Simulation summary

| formula | space group | case | method | remark | result |
|---|---|---|---|---|---|
| ZnSnSb2 | I-42d | +3.6% biaxial strain in the (001) plane | HSE | - | mean atomic volume 32.8 Å³ per atom |
| NbCo3Al2 | P4/mmm, no. 123 | 5 GPa | HSE | - | mean atomic volume 11.7 Å³ per atom |
| TlInH2S2 | P-1, no. 2 | - | LDA | - | mean atomic volume 20.8 Å³ per atom |
| Ga4PN2Sb | P-4m2, no. 115 | - | GGA-PBEsol | without LO-TO splitting | highest-frequency Γ mode without LO–TO splitting 508 1/cm |
| Ca3Cu2O5 | Immm, no. 71 | - | r²SCAN | - | density of states within about 0.4 eV of the Fermi energy 0.188 states/eV per atom |
| Sc3Bi2S | Immm, no. 71 | - | r²SCAN | - | enthalpy of formation -1.19 eV/atom |
| V3Nb | P4/mmm | - | LDA | - | density of states within about 0.2 eV of the Fermi energy 1.704 states/eV per atom; mean Fermi velocity ⟨vF⟩ 3.565 10⁵ m/s |
| Bi2STeCl2 | P3m1, no. 156 | under uniaxial strain of -1% in the [0001] direction | DSH | - | computed lowest direct bandgap 1.921 eV |
| ZrNbCu2Si4 | P4mm, no. 99 | - | r²SCAN | - | mean atomic volume 14.7 Å³ per atom |
| SnSSe | I41md | +1.5% uniaxial strain along [110] | BLYP | - | E_strain 0.568 meV per atom; uniaxial stress σ (positive in tension) 0.470 GPa |
| SnGe4Si | P3m1, no. 156 | - | GFN1-xTB (tight binding) | - | lowest zone-centre optic mode frequency (negative when imaginary) 36.66 1/cm |
| Ca2Sn2SbP | P4mm, no. 99 | - | GGA-PBEsol | without LO-TO splitting | highest-frequency Γ mode without LO–TO splitting 325 1/cm |